DFT results

PBEsol gives hafnium dodecaboride (HfB12) (Fm-3m) a ρ of 5.16 g/cm3 and a N(EF) of 0.10 per eV per atom.

r2SCAN+rVV10 predicts that K2SeTe2 (Immm) has a ΔHf of -0.81 eV per atom.